Crystal, Space group, System, Method, Mean transverse strain [%]
hexagonal Sc₂GeTe, P6₃/mmc, "ε_[112̄0] = +3.6%, uniaxial", r²SCAN, -0.917
tetragonal LuCo₂Ge₂, I4/mmm, "ε_[001] = -3%, uniaxial", r²SCAN, 1.023
trigonal Ba₃SrNb₂O₉, P3̄m1, "ε_[112̄0] = +1%, uniaxial", r²SCAN, -0.349
Al7As2Sb5, R3m, -1% uniaxial strain along [11-20], HSE, 0.238
Si3Ge2Sn, I-4m2, -1.2% uniaxial strain along [001], r²SCAN, 0.337
MgZnS2, I-42d, +2% uniaxial strain along [110], HSE, -0.666
tetragonal BaSrTe₂, P4/mmm, "ε_[001] = -1%, uniaxial", r²SCAN, 0.119
tetragonal Pd₄Se, P4̄2₁c, "ε_[001] = +2.4%, uniaxial", r²SCAN, -0.959
hexagonal Ca₃SeC₃, P6̄m2, "ε_[0001] = -1.5%, uniaxial", HSE, 0.174
MgCdS2, P3m1, -1% uniaxial strain along [1-100], r²SCAN, 0.355
rhombohedral ScGaN₂, R3̄m, "ε_[0001] = +1%, uniaxial", r²SCAN, -0.171
rhombohedral Y₆WO₁₂, R3̄, "ε_[0001] = +1.2%, uniaxial", HSE, -0.316
rutile IrO₂, -, "ε_[110] = +2%, uniaxial", r²SCAN, -0.329
trigonal Rb₂LiRhBr₆, P3̄m1, "ε_[112̄0] = +1%, uniaxial", r²SCAN, -0.204
tetragonal scheelite BiVO₄, -, "ε_[001] = +2%, uniaxial", r²SCAN, -0.569
LuAuGe, P63mc, +2% uniaxial strain along [1-100], GGA-PBEsol, -0.703
tetragonal FePdPt₂, P4/mmm, "ε_[110] = -0.75%, uniaxial", r²SCAN, 0.246
rhombohedral GeSiC₂, R3m, "ε_[0001] = -0.5%, uniaxial", r²SCAN, 0.040
trigonal V₂TiSiC₄, P3m1, "ε_[0001] = +1.5%, uniaxial", r²SCAN, -0.425
tetragonal Co₄Ga₃Ge, P4/mmm, "ε_[110] = +1%, uniaxial", r²SCAN, -0.308
tetragonal FrTl₂NbS₄, I4̄2m, "ε_[110] = +0.8%, uniaxial", r²SCAN, -0.382
hcp Ru, P63/mmc, -1.5% uniaxial strain along [11-20], r²SCAN, 0.342
tetragonal TaIrRhZn, I4̄m2, "ε_[001] = +1.5%, uniaxial", r²SCAN, -0.603
tetragonal Ba₂TaSnO₆, P4/mmm, "ε_[110] = +0.75%, uniaxial", r²SCAN, -0.213
alpha-Zr₂N₂S, -, "ε_[0001] = -1.6%, uniaxial", r²SCAN, 0.390
rhombohedral CoNiGeSi₃, R3m, "ε_[0001] = +0.8%, uniaxial", r²SCAN, -0.185
rhombohedral NiO, R3̄m, "ε_[112̄0] = -0.75%, uniaxial", GGA-PBEsol, 0.281
rhombohedral Sc₂InGaN₄, R3m, "ε_[0001] = +0.8%, uniaxial", GGA-PBEsol, -0.150
tetragonal Hf₂WPd, P4/mmm, "ε_[110] = +1.5%, uniaxial", r²SCAN, -0.474
tetragonal MgZnO₂, P4/mmm, "ε_[110] = -1.5%, uniaxial", r²SCAN, 0.486
InAl2PAs2, I-4m2, -2% uniaxial strain along [110], r²SCAN, 0.691
tetragonal Hf₂Si, I4/mcm, "ε_[110] = -2%, uniaxial", r²SCAN, 0.465